DFT results

r2SCAN+rVV10 gives one Pt atom on free-standing monolayer 1H-MoS2 with one S vacancy in the upper face, at 6% biaxial tension (where it lands from below) a Bader partial charge of platinum of -0.17 e, a local magnetic moment on the Pt atom from Hirshfeld partitioning of 0.10 μ_B, a net spin moment of 2 μ_B, a shortest Pt-S distance of 2.35 Å and a shortest Pt-Mo distance of 2.56 Å. r2SCAN meta-GGA predicts that Pt on C's site in TiC (Fm-3m) has a partial charge on platinum from Bader analysis of -1.13 e, a Pt site moment, m(Pt) of 0.0 μ_B, an Ω_rel of 16.7 Å³, a minimum Pt-Ti distance of 2.40 Å and a minimum Pt-C distance of 3.07 Å. r2SCAN+rVV10 predicts that individual Pt atom on a free-standing 1H-MoTe2 monolayer in which O occupies one Te site of the upper Te plane (landing site when arriving from above) has a Bader partial charge of platinum of -0.58 e, a local magnetic moment on the Pt atom from Hirshfeld partitioning of 0.00 μ_B, a net spin moment of 0 μ_B, a shortest Pt-Te distance of 2.50 Å and a shortest Pt-Mo distance of 2.67 Å. r2SCAN meta-GGA predicts that Pt diffusing by the vacancy mechanism in WSi2 (I4/mmm, no. 139) (Si-site substitutional–vacancy pair, vacancy also on the Si site) has a Bader charge on Pt at the saddle point of -1.43 e, a transition-state platinum magnetic moment of 0.0 μ_B, a V_rel (saddle point) of 6.4 Å³, a minimum Pt-Si distance at the transition state of 2.38 Å and a minimum Pt-W distance at the transition state of 2.67 Å. r2SCAN meta-GGA predicts that an Pt atom inserted into amorphous TiN (starting positions at the largest voids, after relaxation, mean over sites) (remark: a learned potential made the glass) has a q_Bader(Pt) at the lowest-barrier saddle point of -1.13 e, a volume assigned to platinum by Bader partitioning at the transition state of the lowest-activation-energy hop of 24.9 Å³, a magnetic moment on Pt at the transition state for the lowest-energy-barrier hop of 0.0 μ_B and a shortest interatomic distance to Pt at the saddle point of the minimum-barrier jump of 2.24 Å. r2SCAN on r2SCAN+rVV10 geometries gives a surface Pt atom (bonded to 9 Pt, and to Si of the adsorbate; 0.2 Å above the adsorbate-free surface's top heavy atom) beside reacted SiMe3Cl (split into C3H9Si (on Pt) and Cl (on Pt)) on clean (111) surface of platinum (at a coverage of 0.94/nm²) (remark: other products may be lower) a Bader atomic charge q(Pt) in the electronic ground state of -0.51 e and a Pt Bader charge (core-hole state, incl. hole charge) of -0.40 e. r2SCAN+rVV10 gives one Pt adatom on unsupported graphene with a four-atom hole (a C and its three first neighbours) whose 6 dangling bonds are each passivated by one H (at its landing site) a Bader partial charge of platinum of 0.06 e, a local magnetic moment on the Pt atom from Hirshfeld partitioning of 0.00 μ_B, a net spin moment of 0 μ_B and a shortest Pt-C distance of 2.00 Å. r2SCAN meta-GGA predicts that a Pt atom (bonded to 1 Si at 2.29 Å and 9 Pt at 2.69 to 3.01 Å; 0.3 Å outside the electrode's outer plane) in a stack of amorphous SiO2 between Pt(111) electrodes (remark: one small model of the interface; the stack has a lower, rebuilt form) has a net atomic charge of Pt from Bader analysis of the ground state of -0.51 e. r2SCAN meta-GGA predicts that Pt migration by the vacancy mechanism in HfN (Fm-3m) (on Hf's site, paired with a vacancy of Hf) has a Bader charge on Pt in the most stable configuration of -0.13 e, a magnetic moment of Pt in the lowest-energy state of 0.0 μ_B, a relaxation volume in the lowest-energy state of 4.4 Å³ and a minimum Pt-N distance in the ground state of 1.99 Å.